First-principles data

Sr3LaO4 in Pm-3m, wavelength: 555, thickness: 200 / DFT (PBEsol) / colour coordinate a*: -4 / b* (yellowness/blueness): 13 / C*: 14 / solar absorptivity of a planar surface: 57 % / visible light transmittance of a film 200 nm thick: 11 % / width of the energy window where the principal components of Re ε differ in sign: 0.00 eV